According to OFR2, the point defect Sb_Sn in SnTaK₂O₆ in Fm-3m (1 in 4) has a D(E) averaged from about 0.4 eV below to about 0.4 eV above E_F of 0.426 states/eV per atom.
At the HSE06 level, the point defect In_Mo in MoN in P3m1 (1 in 18) shows a substitutional energy of 2.42 eV.
According to LDA, MgPt3O8 in R-3m has a bulk modulus B_0 of 80 GPa.
According to rVV10, Al₂Ru₃Ta in P4/mmm has a D(E) averaged from about 0.2 eV below to about 0.2 eV above E_F of 0.364 states/eV per atom.
At the PBEsol+DMFT level, Hg substituting for Cu in Cu2MnGeS4 in I-42m (1 in 8) shows a largest screened d-shell local moment in the paramagnetic phase of 4.740 μ_B and a largest unscreened (instantaneous) d-shell local moment of 4.769 μ_B.
According to PBEsol, Ga₅Co₂Ba in Immm has a bulk modulus B_0 of 65 GPa.
At the r²SCAN-L level, TaTiGe in I4/mmm shows a D(E) averaged from about 0.4 eV below to about 0.4 eV above E_F of 0.622 states/eV per atom.
At the vdW-DF-C09 level, AlRu₂Ta₃ in P4/mmm (remark: doubtful: it includes the strain energy of another functional's geometry) shows a ΔH_f of -0.23 eV atom⁻¹.